compound	space group	functional	energy of formation [eV per atom]
MoS3Se5Ta2W	Cm	rev-vdW-DF2	-0.85